Simulation summary

r2SCAN meta-GGA gives Ag migration by the interstitial mechanism in V2N [P-31m] a silver Bader net charge in the minimum-energy state of -1.10 e, a magnetic moment of Ag in the lowest-energy state of 0 Bohr magnetons, a defect-induced volume change upon relaxation, lowest-energy state of 21.3 Å³ and a minimum Ag-V distance in the ground state of 2.30 Å.